Q: What does r²SCAN+rVV10 give for C2H5FeN2O2S [P21/c]?
A: The electron m* at 5° relative to [101] is 16 m_e and the electron m* at 3° relative to [10$\bar{1}$] is 26 m_e.